formula & system & method & remark & result \\
\hline
Cl(ads) on the Ru (10-10) facet & Cl areal density 1.4 nm⁻², minimum-energy site & RPBE on rescaled rev-vdW-DF2 geometries & the same calculation in rev-vdW-DF2 missed its lab check on pure metals & reaction energy of HCl(g) → Cl* + ½ H2(g), negative if exothermic -1.26 eV \\
H2/porous graphene (one molecule, free-standing sheet, fused two-ring C10 unit removed, 8 rim atoms with one H each) & - & HSE06-D3(BJ) on r2SCAN+rVV10 geometries & r2SCAN+rVV10 missed its lab check on the few such cases measured & adsorption energy E_ads in the physisorbed state (negative when bound) -0.073 eV \\
clean AlN(000-1)-2×2 with Al adatoms & reaction InCH3(g) → InCH3* (adsorption of a growth species), 1.00 nm² cell & HSE06-D3(BJ)//r2SCAN+rVV10 & not checked against measurements; the molecule splits as it adsorbs & adsorption energy (negative values indicate binding) -4.05 eV \\
atomic F on the Si-terminated PtSi(011) surface & axes b < a < c, 1.3 F atoms/nm², most stable site & rev-vdW-DF2 & this method missed its lab check on pure metals & reaction energy of HF(g) → F* + ½ H2(g), negative if exothermic -1.81 eV \\
chlorine atom adsorbed on the Al termination of NiAl(100) & Cl areal density 1.5 nm⁻², minimum-energy site & rev-vdW-DF2 & this method missed its lab check on pure metals; the clean slab may be magnetic & reaction energy of HCl(g) → Cl* + ½ H2(g), negative if exothermic -2.05 eV \\
atomic F on the Pd(111) surface & 1.7 F atoms/nm², most stable site & r2SCAN+rVV10 on rescaled rev-vdW-DF2 geometries & the same calculation in rev-vdW-DF2 missed its lab check on pure metals & reaction energy of HF(g) → F* + ½ H2(g), negative if exothermic 0.27 eV \\
one O2 molecule on free-standing monolayer 1H-MoS2 with a vacancy of one Mo and three of its S neighbours (cut from the upper face) & - & HSE06-D3(BJ) on r2SCAN+rVV10 geometries & r2SCAN+rVV10 missed its lab check on the few such cases measured; the defect has reconstructed, with an atom moved to another site; the molecule can also react with the sheet & upper-side physisorption energy E_ads, negative for binding -0.161 eV \\
clean (2×2)-reconstructed InP(111)A surface & reaction GaCH3(g) → GaCH3* (adsorption of a growth species), 1.80 nm² surface cell & r2SCAN+rVV10 & not checked against measurements & adsorption energy (negative values indicate binding) -2.30 eV \\